Relaxed structures from a DFT study of the reaction O-H* + O-SnMe(NMe2)2* → (O)2SnMe(NMe2)* + HNMe2 (later ligand exchange; following O-H* + SnMe(NMe2)3 → O-SnMe(NMe2)2* + HNMe2; the grafted Sn is bonded to one O of the surface) on amorphous SiO2 with 4.1 OH per nm²

They can include metastable forms, forms that only their symmetry keeps from distorting, and reference structures, such as a clean host or a free molecule. Many lattices were held, and may come from another functional. Learned potentials proposed many of the starting structures, and made any amorphous part.

A slab (3 C, 19 H, 1 N, 60 O, 29 Si and 1 Sn atoms), relaxed in r2SCAN+rVV10 with the first 34 atoms held:
113
Lattice="12.0481 0 0 -0.1842 12.0409 0 0 0 27.5" pbc="T T F"
H 6.495 8.504 6
H 1.397 2.37 6.221
H 5.891 4.253 6.189
H 11.44 11.547 6.235
O 0.269 11.591 6.618
O 0.771 2.226 6.933
O 8.161 3.645 7.092
H 10.633 4.226 7.212
Si 6.606 3.958 7.436
Si 6.571 8.685 7.449
Si 0.771 0.764 7.654
O 7.192 10.182 7.743
H 2.94 4.14 7.884
Si 9.444 3.98 8.027
O 5.941 2.668 8.148
O 7.549 7.546 8.092
O 5.076 8.57 8.086
O 2.237 0.405 8.21
O 6.488 5.182 8.481
O 9.145 0.083 8.704
O 11.695 0.874 8.784
O 9.067 5.368 8.81
O 3.884 10.753 8.875
O 9.703 2.679 8.951
Si 7.654 6.183 8.968
Si 7.948 10.878 9
Si 3.326 0.06 9.347
Si 10.2 1.178 9.301
Si 4.285 9.267 9.312
O 8.806 9.659 9.647
O 2.968 8.441 9.835
O 6.863 11.426 10.101
O 5.329 9.28 10.562
O 2.308 11.819 10.685
Si 3.019 4.298 9.33
O 3.016 5.894 9.46
O 4.471 1.164 9.661
Si 5.365 2.515 9.666
O 4.389 3.75 9.99
O 1.812 3.596 10.157
O 7.335 6.407 10.544
Si 2.849 7.021 10.575
O 6.54 2.614 10.793
O 10.352 1.092 10.902
Si 9.193 9.47 11.216
O 1.406 6.79 11.279
O 11.737 3.276 11.547
O 10.677 10.009 11.488
O 4.133 7.03 11.581
Si 1.305 3.323 11.675
O 9.005 7.958 11.722
Si 7.109 11.496 11.702
O 9.052 3.185 11.755
Si 10.46 2.365 11.908
Si 4.965 8.399 11.911
O 7.974 0.863 12.049
Si 7.621 2.439 11.989
Si 7.664 7.07 11.979
Si 2.013 0.293 12.138
O 8.173 10.359 12.107
O 1.962 1.926 12.222
O 0.328 11.813 12.376
O 6.413 7.994 12.484
O 1.691 4.585 12.649
O 5.857 11.342 12.714
Si 1.17 6.134 12.753
Si 11.424 10.59 12.794
O 3.979 9.264 12.852
O 7.941 6.05 13.201
O 11.706 6.177 13.342
O 0.248 9.348 13.342
O 2.763 11.633 13.27
O 10.719 1.83 13.402
O 7.133 2.79 13.49
O 1.966 7.193 13.713
O 10.356 11.235 13.865
Si 3.377 10.285 13.953
Si 1.169 8.473 14.36
H 8.021 10.441 14.427
Si 5.953 11.31 14.365
Si 10.293 0.704 14.475
Si 8.225 6.513 14.756
O 9.706 7.213 14.76
O 7.157 10.319 14.843
O 6.232 0.765 14.932
O 8.762 1.023 14.862
Si 7.375 1.901 14.851
Si 11.206 6.602 14.857
O 2.283 9.519 14.882
O 4.58 10.702 14.934
H 7.066 8.461 15.055
O 7.107 7.525 15.312
O 0.136 7.809 15.414
O 11.161 0.853 15.838
O 8.272 5.241 15.762
O 11.254 5.337 15.839
H 12.029 0.446 15.873
H 7.42 3.817 15.931
O 7.25 2.865 16.12
Sn 9.75 4.992 17.111
H 10.536 2.451 17.348
H 9.615 8.431 17.481
H 8.059 7.58 17.594
H 8.879 2.638 17.984
C 9.879 3.067 17.961
C 9.002 7.764 18.11
N 9.669 6.512 18.437
H 11.645 7.341 18.553
H 10.277 3.177 18.97
H 8.778 8.301 19.042
C 10.933 6.732 19.132
H 11.421 5.78 19.37
H 10.743 7.248 20.083

A slab (3 C, 19 H, 1 N, 60 O, 29 Si and 1 Sn atoms), relaxed in r2SCAN+rVV10 with the first 34 atoms held:
113
Lattice="12.0481 0 0 -0.1842 12.0409 0 0 0 27.5" pbc="T T F"
H 6.495 8.504 6
H 1.397 2.37 6.221
H 5.891 4.253 6.189
H 11.44 11.547 6.236
O 0.269 11.59 6.618
O 0.771 2.226 6.933
O 8.161 3.645 7.092
H 10.634 4.226 7.212
Si 6.606 3.958 7.436
Si 6.571 8.685 7.449
Si 0.771 0.764 7.654
O 7.192 10.182 7.744
H 2.94 4.14 7.884
Si 9.444 3.98 8.027
O 5.941 2.668 8.148
O 7.549 7.546 8.092
O 5.076 8.57 8.086
O 2.237 0.405 8.21
O 6.488 5.182 8.481
O 9.145 0.083 8.704
O 11.695 0.874 8.784
O 9.067 5.368 8.81
O 3.884 10.753 8.875
O 9.703 2.679 8.951
Si 7.654 6.183 8.968
Si 7.948 10.878 9
Si 3.326 0.06 9.346
Si 10.2 1.178 9.301
Si 4.285 9.267 9.312
O 8.806 9.659 9.647
O 2.968 8.441 9.835
O 6.863 11.426 10.101
O 5.329 9.28 10.562
O 2.308 11.819 10.685
Si 3.006 4.298 9.33
O 2.999 5.894 9.463
O 4.472 1.164 9.661
Si 5.359 2.52 9.665
O 4.376 3.749 9.989
O 1.797 3.598 10.156
O 7.328 6.424 10.537
Si 2.847 7.022 10.579
O 6.53 2.635 10.794
O 10.349 1.096 10.902
Si 9.203 9.482 11.216
O 1.409 6.795 11.298
O 10.685 10.02 11.492
O 11.732 3.275 11.568
O 4.138 7.027 11.578
Si 1.301 3.319 11.678
O 9.01 7.969 11.72
Si 7.11 11.492 11.703
O 9.043 3.187 11.77
Si 10.451 2.36 11.921
Si 4.964 8.399 11.911
O 7.96 0.869 12.024
Si 7.609 2.441 11.989
Si 7.666 7.088 11.965
Si 2.021 0.295 12.141
O 8.184 10.366 12.108
O 1.97 1.928 12.219
O 0.339 11.813 12.374
O 6.411 7.993 12.497
O 1.701 4.579 12.652
O 5.871 11.321 12.73
Si 1.185 6.127 12.768
O 3.972 9.26 12.847
Si 11.442 10.591 12.802
O 7.958 6.043 13.162
O 0.271 9.33 13.309
O 2.783 11.637 13.263
O 10.697 1.82 13.411
O 11.725 6.149 13.379
O 7.106 2.764 13.497
O 1.975 7.183 13.735
O 10.395 11.218 13.894
Si 3.378 10.286 13.95
Si 1.181 8.482 14.354
Si 5.957 11.272 14.381
Si 10.297 0.684 14.492
H 8.024 10.418 14.512
Si 8.269 6.415 14.723
O 8.717 0.93 14.781
Si 7.367 1.841 14.831
O 9.72 7.169 14.783
Si 11.239 6.617 14.881
O 2.288 9.523 14.883
O 7.142 10.266 14.874
O 4.582 10.666 14.941
O 6.204 0.731 14.951
H 7.049 8.28 15.149
O 7.15 7.349 15.406
O 0.142 7.839 15.417
O 8.396 5.048 15.593
O 11.139 0.852 15.847
H 7.45 3.741 15.879
O 11.331 5.393 15.925
O 7.304 2.798 16.125
H 10.853 1.657 16.364
Sn 9.796 4.806 17.009
H 0.384 3.547 17.354
N 10.418 2.908 17.495
H 8.527 2.134 18.02
C 11.783 3.009 18.047
H 9.007 7.111 18.078
H 0.136 1.996 18.169
C 9.538 2.187 18.426
H 9.918 1.166 18.542
C 9.251 6.163 18.56
H 11.814 3.499 19.033
H 8.374 5.781 19.082
H 10.079 6.29 19.256
H 9.51 2.647 19.427

A slab (3 C, 19 H, 1 N, 60 O, 29 Si and 1 Sn atoms), relaxed in r2SCAN+rVV10 with the first 34 atoms held:
113
Lattice="12.0481 0 0 -0.1842 12.0409 0 0 0 27.5" pbc="T T F"
H 6.495 8.504 6
H 1.397 2.37 6.221
H 5.891 4.253 6.189
H 11.44 11.547 6.235
O 0.269 11.591 6.618
O 0.771 2.226 6.933
O 8.161 3.645 7.092
H 10.633 4.226 7.212
Si 6.606 3.958 7.436
Si 6.571 8.685 7.449
Si 0.771 0.764 7.654
O 7.192 10.182 7.743
H 2.94 4.14 7.884
Si 9.444 3.98 8.027
O 5.941 2.668 8.148
O 7.549 7.546 8.092
O 5.076 8.57 8.086
O 2.237 0.405 8.21
O 6.488 5.182 8.481
O 9.145 0.083 8.704
O 11.695 0.874 8.784
O 9.067 5.368 8.81
O 3.884 10.753 8.875
O 9.703 2.679 8.951
Si 7.654 6.183 8.968
Si 7.948 10.878 9
Si 3.326 0.06 9.347
Si 10.2 1.178 9.301
Si 4.285 9.267 9.312
O 8.806 9.659 9.647
O 2.968 8.441 9.835
O 6.863 11.426 10.101
O 5.329 9.28 10.562
O 2.308 11.819 10.685
Si 3.018 4.299 9.331
O 3.013 5.895 9.461
O 4.471 1.164 9.661
Si 5.364 2.515 9.666
O 4.388 3.75 9.991
O 1.812 3.597 10.159
O 7.335 6.408 10.544
Si 2.848 7.022 10.577
O 6.538 2.613 10.794
O 10.352 1.092 10.902
Si 9.193 9.47 11.216
O 1.405 6.793 11.283
O 11.736 3.278 11.548
O 10.677 10.01 11.485
O 4.132 7.03 11.582
Si 1.303 3.325 11.676
O 9.006 7.958 11.722
Si 7.11 11.495 11.702
O 9.051 3.185 11.758
Si 10.46 2.365 11.909
Si 4.966 8.399 11.911
O 7.976 0.862 12.048
Si 7.621 2.437 11.989
Si 7.665 7.07 11.978
Si 2.014 0.296 12.137
O 8.172 10.357 12.107
O 1.961 1.929 12.223
O 0.329 11.815 12.375
O 6.413 7.992 12.485
O 1.688 4.587 12.651
O 5.858 11.344 12.716
Si 1.169 6.136 12.757
Si 11.426 10.591 12.791
O 3.981 9.265 12.853
O 7.945 6.048 13.198
O 11.705 6.178 13.349
O 0.254 9.35 13.333
O 2.765 11.636 13.268
O 10.72 1.829 13.402
O 7.134 2.785 13.492
O 1.965 7.194 13.718
O 10.359 11.232 13.865
Si 3.378 10.288 13.952
Si 1.17 8.478 14.358
H 8.017 10.425 14.423
Si 5.955 11.307 14.366
Si 10.298 0.702 14.476
Si 8.227 6.505 14.753
O 9.702 7.218 14.762
O 7.154 10.31 14.842
O 6.239 0.76 14.938
O 8.768 1.021 14.864
Si 7.38 1.897 14.853
Si 11.204 6.613 14.862
O 2.283 9.525 14.881
O 4.58 10.703 14.935
H 7.053 8.441 15.054
O 7.1 7.506 15.313
O 0.132 7.824 15.412
O 11.173 0.849 15.834
O 8.284 5.229 15.754
H 12.033 0.425 15.869
H 7.424 3.813 15.931
O 11.258 5.356 15.853
O 7.255 2.862 16.122
Sn 9.752 4.981 17.114
H 10.749 2.531 17.428
H 8.089 7.602 17.527
H 9.673 8.408 17.523
H 9.005 2.522 17.801
C 9.945 3.052 17.944
C 9.002 7.754 18.104
N 9.612 6.48 18.458
H 11.593 7.259 18.72
H 10.166 3.168 19.005
H 8.734 8.287 19.025
C 10.829 6.659 19.239
H 11.277 5.692 19.496
H 10.589 7.166 20.183
